{"formula": "B2 MgAg", "sg": "Pm-3m", "xc": "PBEsol", "electrical resistivity at 300 K [μΩ cm]": 3.8, "measured": "resistivity = 4.873 μΩ cm"}
{"formula": "AlB2-type niobium diboride", "sg": "No. 191", "xc": "r2SCAN", "electrical resistivity at 300 K [μΩ cm]": 9.8, "measured": "resistivity = 12 μΩ cm (C32, hexagonal)"}
{"formula": "MoNbSi4", "sg": "No. 65", "xc": "PBEsol", "electrical resistivity at 300 K [μΩ cm]": 15.0}
{"formula": "TaMo3N4", "sg": "P-6m2", "xc": "PBEsol", "electrical resistivity at 300 K [μΩ cm]": 32.8}